Simulation summary

According to DFT (r2SCAN), a (01-11)-oriented surface of Hf2CN4 in P-3m1 (N termination above N and Hf2C, from the bulk band edges) has an EA of 3.0 eV.